crystal  case  method  remark  result
α-cristobalite SiO2(101) with a single-silanol surface concentration of 4.9 × 10¹⁴ cm⁻²  reaction O-SiHCl2* + NH2 → O-SiCl2* + NH3 (hydrogen abstraction by a radical; following O-H* + SiHCl3 → O-SiHCl2* + HCl; the grafted Si is bonded to one O of the surface), simulation cell of area 1.63 nm²  HSE06-D3(BJ)//r2SCAN+rVV10  not checked against measurements; depends by tenths of an eV on whether the radical is hydrogen-bonded; depends on whether the radical takes a hydrogen bond  reaction barrier with respect to the adsorbed initial state 0.10 eV; energy of the transition state with respect to the infinitely separated reactants 0.04 eV; back-reaction barrier from the surface-bound products 0.95 eV; overall energy barrier including desorption (largest rise from any state to a subsequent one) 0.10 eV
otherwise H-covered Si(001)-2×1  reaction SbH3(g) → SbH2* + H* (dissociative adsorption) at the two atoms of one dimer (bare Si and bare Si), 2.36 nm² cell  HSE06-D3(BJ)//r2SCAN+rVV10 with a CCSD(T) cluster correction  r2SCAN+rVV10 missed its lab check on barriers  energy barrier measured from the adsorbed state 0.52 eV; TS energy vs. separated reactants -0.27 eV; backward reaction barrier 2.57 eV